Ca₂MgC₃O₉ (P3̄c1)
functional: r2SCAN+rVV10
computed Eg: 5.61 eV